DFT results

RbTa8C4Se8 in P-3m1, no. 164, (0001) facet, slab: large | BEEF-vdW, on RPBE's structures | adsorption energy of O by BEEF-vdW 2.12 eV
Sc2BiSb in R-3m, no. 166, (10-14) facet, slab: large | BEEF-vdW, on RPBE's structures | adsorption energy of O by BEEF-vdW -0.87 eV